First-principles data

## HfPd₅ (F4̄3m, #216)
PBE results
calculated band gap: 0.0 eV

## Ti₄Pt₃CoSi₈ (Pm, #6)
PBE results
calculated band gap: 0.0 eV

## SnSiSe4 (C2)
PBEsol results
calculated band gap: 1.0 eV

## Mg₄As₂S (P3m1, #156), ordered, space group P3m1, 50% unlike pairs
PBE results
calculated band gap: 0.0 eV